Compound; Space group; System; Theory; Remark; Result
CsI₂Br; Pnma; -; r²SCAN+rVV10; -; cV(298 K) 0.211 J/(g K)
SrCo₂F₆; P-31m; -; r²SCAN+U; -; "averaged Sr self-IFC 124 N/m; averaged Co self-IFC 214 N/m; averaged F self-IFC 99 N/m"
PdSe₂O₅; C2/c; electron transport; r²SCAN + SOC; The undoped crystal's own electrons and holes change the coefficient by 10 μV/K or more up to 10¹⁸ per cm³ at 900 K, and the second set's often at heavier doping and lower temperature too. Those values hang on the gap, and on giving electrons and holes the same relaxation time. r2SCAN usually makes a gap too narrow. HSE06 gives these bands a gap of 2.84 eV; "thermopower at 900 K for a doping level of 1e+18 cm⁻³ -561 uV/K; thermopower at 900 K for a doping level of 1e+19 cm⁻³ -546 uV/K; thermopower at 900 K for a doping level of 1e+20 cm⁻³ -350 uV/K; thermopower at 900 K for a doping level of 1e+21 cm⁻³ -150 uV/K"
MgHgSe₂; Pmn2₁; at 300 K; r²SCAN+rVV10; -; "Λ_median of heat-carrying phonons 8.4 nm; κ-weighted median phonon speed 1.6 km/s; median τ of heat-carrying phonons 4.4 ps"
AgBiOS; P4/nmm; -; r2SCAN meta-GGA; "has imaginary modes; without LO-TO splitting"; highest phonon wavenumber at q = 0 (without LO–TO splitting) 442 cm^-1
3R-CuScO₂; -; free holes; r²SCAN + SOC; -; "thermopower at 300 K for a doping level of 1e+18 cm⁻³ 797 uV/K; thermopower at 300 K for a doping level of 1e+19 cm⁻³ 598 uV/K; thermopower at 300 K for a doping level of 1e+20 cm⁻³ 400 uV/K; thermopower at 300 K for a doping level of 1e+21 cm⁻³ 206 uV/K"
MgZnRhO4; Imma; -; PBEsol+U; -; maximum polar-mode LO frequency ωLO 678 cm^-1
Si2Te3S; Cm; -; r²SCAN and r²SCAN+rVV10; signs depend on the cell's orientation; "r11 Pockels coefficient 1.77 pm/V; r33 Pockels coefficient -1.57 pm/V; r31 Pockels coefficient 0.97 pm/V; r42 Pockels coefficient -0.85 pm/V; r23 Pockels coefficient -0.62 pm/V; r13 Pockels coefficient -0.39 pm/V"
Y₂Si₂O₇; Pnma; at 300 K; r2SCAN meta-GGA; -; "size of cubic forces relative to harmonic forces in per cent for classical thermal motion 13; four-phonon percentage of the total scattering rate of heat-carrying phonons 3; percentage of lattice thermal conductivity from wave-like tunnelling 8"
Ag₂NiGeS₄; P1; at 300 K; r2SCAN meta-GGA; -; "cutoff frequency for 50% of the phonon heat transport 29 cm^-1; cutoff frequency for 90% of the phonon heat transport 114 cm^-1"
YMnAlO₅; Pbam; -; r²SCAN+U; -; "one-dimensional rms displacement of Y atoms at 298 K 0.058 Å; one-dimensional rms displacement of Mn atoms at 298 K 0.051 Å; one-dimensional rms displacement of Al atoms at 298 K 0.057 Å; one-dimensional rms displacement of O atoms at 298 K 0.067 Å"
LaAlH₆; R-3m; electron transport; r²SCAN + SOC; -; "thermopower at 900 K for a doping level of 1e+18 cm⁻³ -728 uV/K; thermopower at 900 K for a doping level of 1e+19 cm⁻³ -530 uV/K; thermopower at 900 K for a doping level of 1e+20 cm⁻³ -337 uV/K; thermopower at 900 K for a doping level of 1e+21 cm⁻³ -168 uV/K"